Compound & Symmetry & Case & Theory & Result \\
\hline
Cr2NbO3 & P4/mmm & (100) surface & r2SCAN & work function Φ 4.6 eV \\
CsTi10Ge10Sb10 & I4/mmm & - & r²SCAN+rVV10 & theoretical density 6.92 g/cm³; signed distance to the hull of all other phases (positive above) 25 meV/atom; atomisation energy per atom 4.30 eV per atom; density of states at the Fermi level 0.43 per eV per atom \\
Cs2 Gd1 H6 K1 & Fm-3m, no. 225 & - & HSE06 & formation energy from the elements -0.3 eV per atom \\
Ga2 Mo1 & P6222, no. 180 & - & HSE06 & theoretical E_gap 0.0 eV \\
Hf7 Li8 N12 & C2/m, no. 12 & - & r2SCAN & theoretical density 8.60 g/cm³; atomisation energy per atom 5.77 eV per atom \\
Ag7 Eu1 In7 Se4 Te12 Zn1 & P1, no. 1 & - & r²SCANh & theoretical E_gap 0.8 eV \\
CsTi4O8 & C2/m & - & r2SCAN & shear modulus of elasticity 33 GPa; tensile modulus 85 GPa \\
Be1 Cd1 S2 & Pna21, no. 33 & - & r2SCAN & bulk modulus B 76 GPa \\
Co1 Ni1 Si1 & Pmc21, no. 26 & - & r2SCAN & bulk modulus B 222 GPa \\
Al1 Si5 Zr3 & Cmcm, no. 63 & (021) surface plane & r2SCAN & work function Φ 4.6 eV \\
Pt8 Sn1 & I4/mmm, no. 139 & neutral Pt vacancy (V_Pt) & r2SCAN & change in total supercell magnetisation on introducing a vacancy 0.00 Bohr magnetons \\
Hf6 In3 N4 & P-6m2, no. 187 & - & r2SCAN & formation energy from the elements -1.3 eV per atom \\
Bi1 Ni2 O14 Re2 Sb1 & P3, no. 143 & - & r²SCAN+U+rVV10 & mean atomic volume 14 Å3/atom \\
Ba2 Ca1 Te3 & P-3m1, no. 164 & (01-12) surface plane & r²SCAN+rVV10 & surface formation energy 0.4 J/m^2 \\
Y6SiTe7 & P-1 & - & r2SCAN & r²SCAN ΔE_ads(H) 0.12 eV \\
Al16 Mo1 O40 Ti7 & Pmm2, no. 25 & - & HSE06 & theoretical Eg (with SOC) 2.26 eV; theoretical density 3.83 g/cm³; signed distance to the hull of all other phases (positive above) 28 meV/atom \\
Cs1 Ga2 Li1 Se2 Te2 & P21/m, no. 11 & - & r²SCAN+rVV10 & magnetic moment per atom 0.0 μB/atom \\
Al6 Cu7 Rh1 & R-3m, no. 166 & - & r2SCAN & shear modulus of elasticity 51 GPa; tensile modulus 138 GPa \\
PdHf15O32 & P1 & gap: HSE06 & the Bethe-Salpeter equation (on r²SCAN's bands) & lowest singlet exciton binding energy from the Bethe–Salpeter equation 1.501 eV; energy of the lowest singlet exciton relative to the lowest triplet 388.1 meV \\
Cs1 F3 Tl1 & Fm-3m, no. 225 & - & r²SCAN+rVV10 & magnetic moment per atom 0.0 μB/atom \\
B32 Cs1 N8 O8 Ti28 & P-6m2, no. 187 & - & r²SCAN+rVV10 & mean atomic volume 10 Å3/atom \\
N5 Nb1 Ti4 & C2/m, no. 12 & - & r2SCAN & theoretical density 6.04 g/cm³; atomisation energy per atom 6.69 eV per atom; density of states at the Fermi level 0.413 per eV per atom \\
Ho2 O4 Si1 Te1 & Pbcm, no. 57 & - & r2SCAN & formation energy from the elements -3.2 eV per atom \\
C2 Pb2 Zr3 & R-3m, no. 166 & (0001) surface plane & r²SCAN+rVV10 & work function Φ 5.0 eV \\